DFT results

| crystal | space group | functional | volume [Å3/atom] |
|---|---|---|---|
| CeIr | P63/mmc | hybrid DFT (HSE06) | 22.5 |